Simulation summary

r2SCAN run on Ag2 Ba1 La1 in Pmn2₁, No. 31 finished: states at the Fermi level = 0.90 per eV per atom
r2SCAN run on Hf2 Mn3 Si4 in P2₁/c, No. 14 finished: electrons per atom (filled shells, Hf 5d) = 3.4, band centre from the Fermi level (filled shells, Hf 5d) = -2.91 eV, electrons per atom (filled shells, Mn 3d) = 5.9, band centre from the Fermi level (filled shells, Mn 3d) = -2.52 eV, electrons per atom (filled shells, Si 3p) = 3.0, band centre from the Fermi level (filled shells, Si 3p) = -3.96 eV
r2SCAN run on A15 Mo₃Os finished: colour CIELAB (L*) = 85, colour CIELAB (a*) = 2, colour CIELAB (b*) = 1, colour CIELAB (C*) = 2
r²SCAN+rVV10 run on C₃H₅N₅ in P2₁/c, No. 14 finished: formation energy = -0.17 eV per atom
r2SCAN run on O7 Ru1 Sr3 Ti1 in I4mm, No. 107 finished: plasma frequency = 2.04 eV, rms Fermi velocity = 4.36 ×10⁵ m/s, resistivity times mean free path = 53.5 ×10⁻¹⁶ Ω m², lowest plasma frequency = 0.09 eV, highest plasma frequency = 2.50 eV, resistivity times mean free path along best axis = 35.7 ×10⁻¹⁶ Ω m²
r²SCAN shifted to the HSE06 gap run on La2 O7 Sb1 Tl1 in Imma, No. 74 finished: refractive index at 589 nm (along a) = 2.11, refractive index at 589 nm (along b) = 2.12, refractive index at 589 nm (along c) = 2.11
r2SCAN run on Al3 Pt2 Sr4 in C2/m, No. 12 finished: reflectance (450 nm) = 44 %, reflectance (550 nm) = 54 %, reflectance (633 nm) = 62 %, reflectance (650 nm) = 62 %
r2SCAN run on Bi1 Hf2 P1 in P6₃/mmc, No. 194 finished: electrons per atom (filled shells, Hf 5d) = 3.2, band centre from the Fermi level (filled shells, Hf 5d) = -2.89 eV, electrons per atom (filled shells, Bi 6s) = 1.6, band centre from the Fermi level (filled shells, Bi 6s) = -11.33 eV, electrons per atom (filled shells, Bi 6p) = 3.6, band centre from the Fermi level (filled shells, Bi 6p) = -2.93 eV